DFT results

otherwise clean silicon(001)-2×1, strained by −3.0% in-plane, reaction H* + H* → H2(g) (recombinative desorption) at neighbouring atoms of two dimers in one row (Si-H and Si-H), lateral cell area of 2.22 nm²
functional: transition-state theory on HSE06-D3(BJ)//r2SCAN+rVV10
remark: r2SCAN+rVV10 missed its lab check on barriers; a state with two lone dangling bonds may have a lower, spin-polarized form
decadic logarithm of the kinetic constant for passing over the barrier, k in s⁻¹, at 400 °C: -0.8
decadic logarithm of the kinetic constant for passing over the barrier, k in s⁻¹, at 600 °C: 2.4
decadic logarithm of the kinetic constant for passing over the barrier, k in s⁻¹, at 800 °C: 4.5
decadic logarithm of the kinetic constant for passing over the barrier, k in s⁻¹, at 1000 °C: 5.9

clean silicon (001) 2×1 surface with one germanium atom in the nearest like top-layer site not bonded to the site, reaction Si2H6(g) → Si2H5* + H* (dissociative adsorption) at the two atoms of one dimer (bare Si and bare Si), lateral cell area of 2.36 nm²
functional: transition-state theory on rev-vdW-DF2//r2SCAN+rVV10
remark: r2SCAN+rVV10 missed its lab check on barriers
log₁₀ of the first-order rate constant for reaction from the adsorbed state, in s⁻¹, at 800 °C: 10.3
log₁₀ of the first-order rate constant for reaction from the adsorbed state, in s⁻¹, at 1000 °C: 10.5

α-cristobalite SiO<sub>2</sub>(101) with single silanols (one OH per surface Si) at 4.9 per nm², reaction O-Hf(MeCp)2(OMe)* + H2O → O-Hf(MeCp)(OH)(OMe)* + MeCpH (co-reactant's ligand exchange; following O-H* + Hf(MeCp)2Me(OMe) → O-Hf(MeCp)2(OMe)* + CH4; the grafted Hf is bonded to one O of the surface), lateral cell area of 1.63 nm²
functional: transition-state theory on HSE06-D3(BJ)//r2SCAN+rVV10
remark: r2SCAN+rVV10 missed its lab check on barriers; a higher saddle may lie on the way
log₁₀ of the first-order rate constant for reaction from the adsorbed state, in s⁻¹, at 300 °C: 2.8
log₁₀ of the first-order rate constant for reaction from the adsorbed state, in s⁻¹, at 400 °C: 4.3